When a (11-20)-oriented RbY2TlS4 surface in P-6m2, hexagonal (6.0 Å film) is calculated with r2SCAN, the ionisation energy is 4.28 eV.
We ran mTASK on a two-dimensional (2D) nanosheet of Si2Se in Cmcm, orthorhombic (1 layer) and found that its ionisation energy is 4.96 eV.
We ran vdW-DF-C09 on Ti substituting for Hf (next to 2 S and 4 Se) in a sheet of Hf2Zr3S7Se3 (1 in 4) and found that its ionisation energy is 6.07 eV.
When the (100) surface of θ-Al2O3 in C2/m (22.9 Å film) is calculated with r²SCAN+rVV10, the ionisation energy is 7.09 eV.
When a (110)-oriented AuBiO2 surface in P2_1/m, monoclinic (9.2 Å film) is calculated with PBEsol, the ionisation energy is 5.56 eV.
We ran HSE06 on a (11-20)-oriented Cs3GaF6 surface in R-3, rhombohedral (6.7 Å film) and found that its ionisation energy is 7.87 eV.
When a (001)-oriented Ge surface in P4_2/mnm, tetragonal (10.0 Å film, hydrogen-capped) is calculated with PBEsol, the ionisation energy is 5.01 eV.
We ran HSE06@PBE on a (001)-oriented alpha-CsReO4 surface (7.3 Å film) and found that its ionisation energy is 8.41 eV.
When the (101) surface of Cu2CoBr4 in I-42m (9.9 Å film) is calculated with r²SCAN+rVV10, the ionisation energy is 5.75 eV.
When a (100)-oriented In5GaAs2Sb4 surface in C2, monoclinic (13.4 Å film) is calculated with HISS, the ionisation energy is 5.08 eV.
We ran GAM on a (010)-oriented NaBi2NbO6 surface in P2_1/c, monoclinic (6.0 Å film) and found that its ionisation energy is 5.85 eV.
We ran rMS-RPBEl on a two-dimensional (2D) nanosheet of ordered GeSe0.25S0.25Te0.5 (remark: doubtful) and found that its ionisation energy is 4.03 eV.